Simulation summary

MACE-MPA-0 (machine-learned potential) predicts that Mg4GeSiO8 (P3m1) has a shear modulus (Hill average) of 57.23 GPa, a Young's modulus (Hill average) of 145.8 GPa, an elastic constant C11 of 153.3 GPa, an elastic constant C12 of 73.49 GPa, an elastic constant C13 of 58.09 GPa and an elastic constant C33 of 311.9 GPa.
r²SCAN gives Si₅C₃ (010) (#8) (slab thickness = 6.4 Å) (remark: doubtful: it includes the strain energy of another functional's geometry) a surface energy of 1.27 J/m2.